HfGe3Si2N8 (R3m) by DFT (PBEsol) -> calculated largest energy gap near the Fermi level 1.781 eV, calculated HOMO-LUMO energy gap ΔE_HL 1.781 eV
GeTiTe3, I substituting for Te in a sheet, 1 in 24 by r2SCAN meta-GGA (remark: doubtful: the cells may be in different spin or electronic states, so their differences needn't come from the stated change) -> density of states within about 0.4 eV of the Fermi energy 0.689 states/eV per atom
ZrSe (I41md) by SevenNet-0+D3(BJ) (machine-learned potential) -> volume 20 Å3/atom
B3 zinc oxide, point defect Co_Zn, 1-in-16 replacement by WC -> net spin magnetization integrated over the cell 3.074 Bohr magnetons, maximum local spin moment 2.570 Bohr magnetons
IrAsTe (Pmn21), neutral As vacancy, 24-atom cell, from the pure elements by DFT (PBEsol) -> ΔE_f 3.5 eV
CuIr2Al4 (P4/mmm) by r2SCAN meta-GGA -> density of states within about 0.4 eV of the Fermi energy 0.334 states/eV per atom
Pd3CuGa2 (P4/mmm) by HSE06 hybrid DFT (remark: doubtful) -> density of states within about 0.2 eV of the Fermi energy 0.284 states/eV per atom
(11-20) PbSnTe2 surface (R-3m), d_slab = 9.0 Å by PET-OMat-S (machine-learned potential) -> surface energy σ 0.2 J/m²